DFT results

crystal & system & functional & quadrupole coupling eQVzz/h of ⁹¹Zr [MHz] & net spin on the atom (in its Voronoi cell) [electrons] \\
\hline
monoclinic ZrO$_{2}$ & O self-interstitial next to a Si-on-Zr substitution (O$_{i}$–Si$_{Zr}$), charge +1, spin 1/2, about C1 symmetry, nucleus: Zr with 8 O at 2.04 to 2.71 Å, 2.71 Å from the atom with the most spin & PBEsol on HSE06 geometries & -57.2 & 0.000 \\